DFT results

PBEsol with a finer k-mesh on r²SCAN+rVV10 geometries predicts that a ZrO₂(100) thin-film capacitor (tetragonal P42/nmc phase, Ir(110) electrodes, short-circuited) (8 cation planes thick, polar-phase lattice imposed, pseudocubic Miller indices, fourfold axis in the interface plane along the polar phase's long axis, fcc iridium strained to the film, atomically sharp single-domain model) (remark: the same calculation in HSE06 missed its lab check) has an electron barrier height averaged over both interfaces of 1.59 eV and a hole injection barrier averaged over the top and bottom electrodes of 2.45 eV. r²SCAN with HSE06 band edges predicts that a molybdenum substitutional on barium in tetragonal perovskite barium titanate (growth conditions chosen to minimise the dopant's formation energy, chemical potentials of 0 eV (Mo) and -3.59 eV (Ba) referenced to the elements) (remark: the perfect host is probably unstable at 0 K; not checked against measurements) has a formation energy in the +1 charge state with the Fermi level at the valence band maximum of -0.49 eV. LAK on r²SCAN geometries gives a Zn atom (bonded to 3 O; to 5 O without the defect; 2.73 Å from the defect) at an O vacancy holding one H (charge -1; as H on metal; the missing O was bonded to 2 In, 1 Ga and 1 Zn; nearest metals In at 1.7 Å, Ga at 2.0 Å, In at 2.4 Å, Zn at 2.7 Å and Zn at 3.4 Å) in amorphous InGaZnO4 of low density (4.75 g/cm³) (remark: such values missed their lab check; a learned potential made the glass; it may ionize in a larger cell; metals trap two of the electrons, and in HSE06 such forms are almost never as stable as charge +1; the sign means little, as η is near 1) a C_Q(⁶⁷Zn) of -44.8 MHz. rev-vdW-DF2//r²SCAN+rVV10 predicts that the reaction O(surface) + 2 HCl(g) → 2 Cl(surface) + H2O(g) on low-quartz SiO₂(0001), initially bare with surface Si-O-Si linkages, after 2.8 O per square nanometer are each substituted with 2 Cl (cell area 1.44 nm²) (remark: not checked against measurements; a rebuilt layer, which a real surface needn't reach) has a mean reaction energy between zero coverage and this coverage of -0.51 eV and an incremental reaction energy, averaged from 1.4 per nm² up to this coverage of -0.96 eV. DFT-PBEsol gives interstitial H at the coincidence interface of C54 TiSi2(001) with Si-terminated 3C-SiC(111) (one solute per 0.59 nm² of interface, 3:7 surface-cell match, rotation angle 10.7°, SiC under 1.6% and 1% in-plane strain, a shortest, c longest) (remark: the same calculation in r2SCAN missed its lab check; an idealized interface, with no sites tried inside the SiC) a Rice-Wang ΔW_sep per solute, solute retained on the cleaved TiSi₂ surface (< 0 embrittling) of -0.68 eV. r²SCAN with semicore states predicts that a Ga atom (bonded to 4 O at 1.80 to 1.93 Å) in amorphous In-Ga oxide (In:Ga = 1:2) (defect-free, quenched sample 8) (remark: such values missed their lab check; a learned potential made the glass) has a ⁷¹Ga QCC (C_Q) of 24.2 MHz. rev-vdW-DF2 gives an ordered monolayer of the phosphonic acid C6H7O3P (R-PO(OH)2 → RPO3* + H2, R = phenyl) on bare (110) surface of NiAl (3.46 molecules/nm², 2 per cell) (remark: the molecules pull a cation off the surface, and may etch it) an average number of bonds formed with the substrate of 4 per molecule, a mean molecule–substrate oxygen–aluminum bond distance of 1.89 Å and a distance from the adsorbed molecule's O to the surface Ni it is bonded to of 2.14 Å. r²SCAN+rVV10 gives the band of the C-H stretch of CH3 bonded to N (the lower in wavenumber of 2 such; one mode per cell) at the reacting site after the step SiMe3(NMe2) → SiMe3* + NMe2* on bare InAs(110) (1.6 nm² cell) (remark: the product may have lower forms) a band position (harmonic approximation) of 2897 cm^-1, an anharmonic wavenumber ν̃_anh (Morse approximation) of 2765 cm^-1 and a harmonic frequency with H replaced by D of 2087 cm^-1. DFT-HSE06 gives a Ge atom (bonded to 1 N at 1.92 Å and 3 Ge at 2.47 to 2.58 Å; bonded to the added N; 1.8 Å into the Ge from the interface) at a Ge dangling bond (backed by three Ge) with N in place of the Ge (charge -1; spin moment 1 μB; 1.2 Å into the Ge from the interface) in a stack of Al₂O₃/Ge(001) stack (remark: one small model of the interface) a ground-state intrinsic atomic orbital (IAO) charge on the germanium atom of 0.32 e. harmonic transition-state theory on optB88-vdW//rev-vdW-DF2 gives the reaction Ni(iPr-dad)2* → Ni(iPr-dad)* + iPr-dad* on Ni/Si-terminated NiSi(111) precovered with 3.9 I per nm² (1.54 nm² cell, iPr-dad: 1,4-diisopropyl-1,4-diazabutadiene) (remark: the same calculation in rev-vdW-DF2 missed its lab check on clean surfaces' barriers; a lower path may have been missed; any barrier to entering the layer is left out; may be too fast, as any rise to the separated fragments isn't counted) a log10 of the reactive uptake coefficient at 300 °C, excluding site blocking by the layer of -1.0. r²SCAN on r²SCAN+rVV10 geometries predicts that a C atom (bonded to O and 2 C; one of 2 alike) of intact adsorbed acetylacetone (enol) on fluorinated wurtzite ZnO(10-10), with 11.9 F per nm² (coverage 0.75 per nm²) (remark: the surface is metastable, as it has a lower form; at best metastable, as a reacted form is lower; a bond of the surface opens) has a C Bader charge (ground state) of 0.74 e and a spread of the C 1s initial-state shifts across like atoms (highest minus lowest) of 0.06 eV. r²SCAN+rVV10 with HSE06 band edges gives a calcium substitutional on lead in rock-salt lead selenide (growth conditions chosen to minimise the dopant's formation energy, chemical potentials of -3.32 eV (Ca) and 0 eV (Pb) referenced to the elements) (remark: not checked against measurements) a formation energy in the 0 charge state with the Fermi level at the valence band maximum of 0.12 eV and a midgap formation energy of 0.12 eV. r²SCAN with HSE06 band edges gives an oxygen substitutional on arsenic in ordered AlSb₀.₁₂₅As₀.₈₇₅ (F4̄3m) (ordered alloy, 24g Wyckoff site, 4-fold Al coordination, average bond length 2.47 Å) (remark: this method missed its lab check) a (1+/1-) thermodynamic transition level above the valence band edge of 1.02 eV and a (1+/1-) thermodynamic transition level below the conduction band edge of 0.63 eV. HISS predicts that a Si vacancy near the interface of pseudomorphic Si on Si₀.₇₅Ge₀.₂₅(001) (2.1 Å into the Si0.75Ge0.25 from interface 1, at a site bonded to 4 Si, Fermi level at the VBM of Si0.75Ge0.25, against Si) (remark: one site in one model; not checked against measurements) has an E^f (q = -2) of 6.47 eV. DFT-PBEsol predicts that (Sr, Si)-codoped w-GaN with Sr on 25% and Si on 25% of cation sites (fully relaxed Ga₂₄Sr₁₂Si₁₂N₄₈ supercell, one special quasi-random structure) (remark: not checked against measurements) has a longitudinal acoustic velocity along c (open circuit) of 6.92 km s⁻¹. r²SCAN on HSE06 geometries gives a zirconium–oxygen defect pair (Zr_Al–O_N) in wurtzite aluminum nitride (charge -1, spin 1/2, about Cs symmetry, nucleus: Zr with 1 O at 2.11 Å and 4 N at 2.11 to 2.80 Å, part of the defect and with the most spin) (remark: not checked against measurements) a C_Q(⁹¹Zr) of 25.4 MHz.